an isolated system of one neutral boron atom and one neutral phosphorus atom (classical trajectories on the repulsive branch of the lowest potential curve found, at the stated c.m. energy) was studied in scalar-relativistic r²SCAN (remark: not checked against measurements), where its elastic momentum-transfer cross section Qm at 100 eV equals 1.77 Å², its elastic momentum-transfer cross section Qm at 300 eV equals 0.859 Å², its elastic momentum-transfer cross section Qm at 1000 eV equals 0.348 Å² and its elastic momentum-transfer cross section Qm at 3000 eV equals 0.122 Å².
The reaction Al-O + NH3 → Al-NH2 + H-O of one molecule with one Al-O bond in non-crystalline Zr2Al2O7 (at one 1.96 Å bond picked as typical, with the attacked Al bonded to 5 O, and the leaving O to 1 Al and 2 Zr at angles of 102° and 139° to the bond, in the product) was studied in r²SCAN+rVV10 (remark: a learned potential made the glass; other bonds change too; the attacked bond doesn't fully break), where its q_Bader(attacked Al) equals 2.50 e, its Bader effective charge of the departing O atom equals -1.40 e, its partial charge (Bader) on the molecule's N equals -1.64 e and its q_Bader(transferred H) equals 0.65 e.